{"compound": "magnesium sulfide", "space_group": "P42/mnm, No. 136", "system": "under biaxial strain of +1% in the (110) plane", "method": "DSH", "computed band gap [eV]": 5.4}
{"compound": "ZnScSe2", "space_group": "P4/mmm, No. 123", "method": "r2SCAN", "D(E) averaged from about 0.2 eV below to about 0.2 eV above E_F [states/eV per atom]": 0.418, "Fermi-surface average of v_F [10⁵ m/s]": 6.275, "direction-averaged Drude plasma frequency [eV]": 4.900, "unscreened plasma energy in the basal plane [eV]": 5.330, "ω_p ∥ c [eV]": 3.898, "ρ × λ (directional average) [10⁻¹⁶ Ω m²]": 14.31}
{"compound": "BeAg2TiS4", "space_group": "I-42m, No. 121", "method": "TPSSh", "computed band gap [eV]": 1.7}
{"compound": "Ba2C2Te", "space_group": "C2/m, No. 12", "method": "r2SCAN", "electron effective mass m* [m0]": 0.48}
{"compound": "KAg2SbSe4", "space_group": "I-42m, No. 121", "method": "r2SCAN-L", "E_form [eV per atom]": -0.4}
{"compound": "Ca3BiBrCl2", "space_group": "P4/mmm, No. 123", "method": "GAM", "electron effective mass m* [m0]": 0.46}
{"compound": "MgAl2Te4", "space_group": "I-4, No. 82", "method": "DD-RSH-CAM", "computed minimum direct band gap [eV]": 3.260}
{"compound": "BaCu2Al", "space_group": "P63/mmc, No. 194", "method": "PET-OMat-S (machine-learned potential)", "volume per atom [Å³ per atom]": 23}
{"compound": "Ga3Al2P2N3", "space_group": "R3m, No. 160", "method": "r2SCAN", "E_form [eV per atom]": -0.5}
{"compound": "HfPb2GeO8", "space_group": "Imm2, No. 44", "method": "r2SCAN", "hole conductivity effective mass (directional harmonic mean) [m0]": 1.694}
{"compound": "In4GaPAs4", "space_group": "Imm2, No. 44", "method": "HSE06", "E_form [eV per atom]": -0.4}
{"compound": "LaCuNiGe2", "space_group": "I-4m2, No. 119", "method": "PBEsol", "D(E) averaged from about 0.2 eV below to about 0.2 eV above E_F [states/eV per atom]": 0.452, "Voigt–Reuss–Hill shear modulus [GPa]": 50.17, "Young's modulus (Voigt–Reuss–Hill average) [GPa]": 131.3, "C11 [GPa]": 202.8, "C12 [GPa]": 60.31, "C13 [GPa]": 83.51}
{"compound": "MgCdZn2S4", "space_group": "I-42m, No. 121", "method": "r2SCAN", "hole conductivity effective mass (directional harmonic mean) [m0]": 0.487}
{"compound": "kesterite silver zinc tin sulfide", "system": "at p = 4 GPa", "method": "LC-ωPBE", "remark": "without LO-TO splitting", "ω_max(Γ) [cm⁻¹]": 406}
{"compound": "KNbTe2", "space_group": "P63/mmc", "method": "DD-r2SCANH", "computed band gap [eV]": 1.1}
{"compound": "CaLaPdZn", "space_group": "F-43m, No. 216", "method": "r2SCAN", "E_form [eV per atom]": -0.5}
{"compound": "ZrTi5O2", "space_group": "Imm2, No. 44", "method": "PBEsol", "remark": "doubtful: the cells may differ in a second way, such as a distortion that only some of them made, so their differences needn't come from the stated change", "volume per atom [Å³ per atom]": 14}
{"compound": "InGeSb", "space_group": "Cm, No. 8", "method": "LDA", "E_form [eV per atom]": 0.2}
{"compound": "Zr8AlIn", "space_group": "P4/m, No. 83", "method": "TM", "D(E) averaged from about 0.2 eV below to about 0.2 eV above E_F [states/eV per atom]": 1.126}
{"compound": "Sn2Pb3Si3", "space_group": "Amm2, No. 38", "method": "r2SCAN", "volume per atom [Å³ per atom]": 31}
{"compound": "Sn3AsO4F3", "space_group": "R3, No. 146", "method": "PBEsol", "θ_D from elastic constants [K]": 194.2}
{"compound": "NaKSeO4", "space_group": "I-4, No. 82", "method": "PBEsol", "C33 [GPa]": 24.75, "C44 [GPa]": 4.24, "Poisson's ratio (Hill)": 0.394, "polycrystalline longitudinal elastic wave velocity v_l [km s⁻¹]": 3.633, "S-wave velocity of the polycrystalline material [km s⁻¹]": 1.521, "θ_D from elastic constants [K]": 187.2}
{"compound": "Ni2Te", "space_group": "Cmcm", "system": "+1% biaxial strain in the (010) plane", "method": "r2SCAN+rVV10", "volume per atom [Å³ per atom]": 17}
{"compound": "cubic MgTi2O4", "system": "under biaxial strain of +2% in the (110) plane", "method": "GFN1-xTB (tight binding)", "lowest Γ-point phonon frequency excluding acoustic modes (imaginary reported as negative) [cm⁻¹]": 40.12}